Calculated properties

When Cu2O3 (Fdd2, orthorhombic) is calculated with DFT-PBEsol, the volume is 9.7 Å³/atom.
We ran DFT-r2SCAN on HfZrAl (Amm2) (1 + 1 superlattice) and found that its volume is 20.3 Å³/atom.
In experiments on La2S3 (phase not stated), the formation enthalpy is -289 kcal/mol, or -2.51 eV/atom (298 K). We ran PBEsol+D3(BJ) on La2S3 (P2_1/m, monoclinic) (remark: doubtful: it includes the strain energy of another functional's geometry) and found that its energy of formation is -2.28 eV/atom.
When Ru2V5Ta5 (Pmmm, orthorhombic) ((1,1) superlattice) is calculated with DFT-HSE06, the calculated band gap is 0.00 eV.
We ran PBEsol+DMFT on CoSi (Pnma, orthorhombic) and found that its largest lasting moment of a d shell in the paramagnet is 0.182 μB, its largest instantaneous moment of a d shell is 1.337 μB and its mass enhancement of the quasiparticles is 1.427.
We ran DFT-PBEsol on Cu6SiGe (Pmm2) (1 + 1 superlattice) and found that its density of states within about 0.4 eV of the Fermi level is 0.267 states/eV per atom.
We ran rev-vdW-DF2 on 2H-CrS2 (P63/mmc) and found that its lattice constant a is 3.030 Å, its lattice constant c is 12.20 Å, its density is 3.975 g/cm³, its mean distance to the nearest neighbour is 2.284 Å and its mean distance from Cr to its 6 nearest neighbours is 2.284 Å.
We ran DFT-r2SCAN on GaAl2WTiHf (P2/m, monoclinic) ((2,2) superlattice) and found that its volume is 16.6 Å³/atom.
We ran DFT-r2SCAN on PdCoGe2 (P2_1/c, monoclinic) ((2,2) superlattice) and found that its mean distance from Pd to its 10 nearest neighbours is 2.707 Å and its mean distance from Co to its 10 nearest neighbours is 2.582 Å.
When TaNi3Ga2 (P4/mmm) is calculated with DFT-r2SCAN, the density is 10.89 g/cm³, the mean distance to the nearest neighbour is 2.495 Å, the lattice constant a is 2.861 Å, the lattice constant c is 9.244 Å and the mean distance from Ga to its 8 nearest neighbours is 2.469 Å.
We ran DFT-r2SCAN on K2BrCl (P4/mmm, tetragonal) ((1,1) superlattice) and found that its mean electronic relative permittivity is 2.344, its long-wavelength refractive index (mean over directions) is 1.531 and its birefringence (extraordinary less ordinary index) is -0.002.
We ran DFT (LDA) on Cu2PdPtCo2 (P-4m2, tetragonal) and found that its density of states within about 0.4 eV of the Fermi level is 1.353 states/eV per atom, its spin polarisation near the Fermi level is -78.66 % and its largest spin moment on one atom is 1.844 μB.